AsN₃Y₄ (space group Pm3̄m, #221) was studied in PET-OMat-S (machine-learned potential), where its energy of formation equals -1.33 eV per atom.